First-principles data

crystal; system; theory; remark; mean absolute ⁶⁷Zn quadrupolar coupling constant C_Q over all sites [MHz]; mean absolute ⁶⁷Zn quadrupolar coupling constant C_Q over the 18 sites coordinated by 4 O atoms [MHz]; mean absolute ⁶⁷Zn quadrupolar coupling constant C_Q over the 5 sites coordinated by 5 O atoms [MHz]
amorphous ternary oxide containing gallium and zinc in a mole ratio of 2 to 1; 24 Zn atoms, pristine, quenched model 2; LAK on r2SCAN geometries; "such values missed their lab check; a learned potential made the glass"; 25.6; 24.8; 21.2